Q: What does DFT (LDA) give for hexagonal YSi₂?
A: The density of electronic states g(E) within roughly 0.4 eV on either side of the Fermi level is 0.528 states/eV per atom.

Q: What does DFT-PBEsol give for α-Mg?
A: The density of electronic states g(E) within roughly 0.4 eV on either side of the Fermi level is 0.394 states/eV per atom.

Q: What does DFT-PBEsol give for WNiRu₃ (space group Cm, No. 8)?
A: The density of electronic states g(E) within roughly 0.4 eV on either side of the Fermi level is 0.875 states/eV per atom and the WNi₄–WRu₄ mixing energy (I4/m endmembers as reference) is 22.75 meV per atom.

Q: What does DFT-PBEsol give for the neutral point defect Cuᵢ in MnIn₂SnO₆ (space group R3̄, No. 148) (simulation box of 30 atoms) (remark: not the ground state)?
A: The density of electronic states g(E) within roughly 0.4 eV on either side of the Fermi level is 0.085 states/eV per atom, the spin polarization near the Fermi level is 10.39 %, the total magnetization of the cell is 14.87 μB and the max. atomic spin moment ms is 4.248 μB.